DFT results

Ga<sub>4</sub>Ir<sub>3</sub>PtSr<sub>2</sub> (P-4m2, No. 115), silicon substituting for gallium (site 1 of 3), substituted fraction x = 1/16; hybrid DFT (HSE06); ΔE<sub>sub</sub>: -0.47 eV